Computed values

crystal  space group  case  method  remark  result
Cu3Co9O16  C222  -  DFT-r2SCAN  -  average volume per atom 9 Å³ per atom
Sc2RuAg  Fm-3m  -  r2SCAN+rVV10  -  formation energy -0.4 eV atom⁻¹
PtSiSb  Pbca  (001) face  r2SCAN+rVV10  -  electron affinity (semilocal DFT) 4.86 eV; ionization potential (semilocal DFT) 5.06 eV
AlNb  Cmmm  (111) face  DFT-r2SCAN  -  surface energy 1.9 J/m²
La5Pb2Sb  Pbam  -  r2SCAN+rVV10  -  calculated band gap 0.0 eV
NiBi$_{17}$Y$_{6}$O$_{36}$  P1  -  DFT-r2SCAN  -  density ρ 7.66 g/cm3; formation energy with respect to competing phases 92 meV atom⁻¹; E$_{coh}$ per atom 4.69 eV atom⁻¹
cubic Ca2Sn  Fm-3m  (331) surface  r2SCAN+rVV10  -  surface energy 0.7 J/m²
Cu$_{2}$Ir$_{4}$B$_{3}$  Amm2  neutral copper vacancy, Cu-rich  DFT-r2SCAN  -  E$_{f}$ 0.9 eV
MoB3  R-3m  (10-14) surface  DFT-r2SCAN  -  electron work function 4.9 eV
Ta$_{2}$HgO$_{6}$  Pbcn  -  r2SCAN+rVV10  -  formation energy -2.5 eV atom⁻¹
Ta$_{2}$Ca$_{3}$O$_{8}$  I4$_{1}$/a  copper in an interstitial position  r2SCAN, against HSE06's band edges  -  donor ionization energy 1.07 eV; acceptor CTL w.r.t. VBM 4.76 eV; depth ΔE of the deepest defect level from the closer of E$_{c}$ and E$_{v}$ 1.85 eV
KNd₂NbO₆ (potassium neodymium niobium oxide)  C2/m  (001) facet  DFT-r2SCAN  4f levels left out  E$_{vac}$ − E$_{VBM}$ 4.3 eV